Simulation summary

compound & symmetry & functional & K$_0$ [GPa] \\
\hline
M-yttrium orthoniobate & - & DFT (r2SCAN) & 150 \\
YTiRuO6 & Pna21 & DFT (r2SCAN) & 192 \\
Pt$_2$InBi & P-6m2 & DFT (r2SCAN) & 126 \\
Pb$_4$HfSn$_3$O$_{12}$ & R3 & r²SCAN+rVV10 & 48 \\
W$_3$O$_8$ & Cmmm & DFT (r2SCAN) & 240 \\
SrNd$_2$Te$_4$ & P2/m & r²SCAN+rVV10 & 33 \\
TmTh$_2$Pt$_2$AgSn$_3$ & P3m1 & r²SCAN+rVV10 & 106 \\
RhCuSi & Pnma & DFT (r2SCAN) & 206 \\